DFT results

rock-salt CaO with 4 Be for Ca in 16 formula units (one quasi-random cell, stress-free, space group P1, pseudocubic axes a ≤ b ≤ c) was studied in DFT-LDA (remark: not checked against measurements; includes local shifts around the defects), where its mean Ca polar displacement ⟨u_a⟩ equals 0.014 Å, its mean polar off-centring of calcium along the b axis equals 0.056 Å, its average Ca polar off-centering along c equals 0.037 Å and its ionic polarisation (point-charge model, formal valences) equals 15.6 μC cm⁻².